{"formula": "Cs₂MgI₄", "sg": "I4/mmm, No. 139", "xc": "r²SCAN+D3(BJ)", "heat of formation [eV per atom]": -1.8}
{"formula": "Hf₂TiTaN", "sg": "P4/mmm, No. 123", "xc": "PBEsol", "mean atomic volume [Å³ per atom]": 16}
{"formula": "ordered Zr₃Mo₀.₅W₁.₅", "sg": "Amm2, No. 38", "xc": "r2SCAN", "mass density [g/cm3]": 10.01, "average nearest-neighbor distance [Å]": 2.834, "lattice parameter a [Å]": 4.791, "lattice constant b [Å]": 4.791, "cell length c [Å]": 17.28, "average Zr-site bond length (first coordination sphere) [Å]": 3.143}
{"formula": "Ti₄GaC₂As", "sg": "P6̄m2, No. 187", "xc": "PBEsol", "bulk modulus B [GPa]": 162}
{"formula": "NaLa₂RuO₆", "sg": "C2/m, No. 12", "xc": "PBEsol", "remark": "not the ground state", "lowest optical phonon frequency at Γ (imaginary shown as negative) [cm⁻¹]": 76.54}
{"formula": "Sn₃InO", "sg": "Pm3̄m, No. 221", "case": "biaxially strained by -2% in the (001) plane", "xc": "LDA", "theoretical energy gap [eV]": 0.0}
{"formula": "In2GaNAs2", "sg": "I-4m2", "xc": "HSE06", "theoretical energy gap [eV]": 0.0}
{"formula": "Ga₂AlBN₄", "sg": "P3m1, No. 156", "xc": "vdW-DF3-opt1", "heat of formation [eV per atom]": -0.8}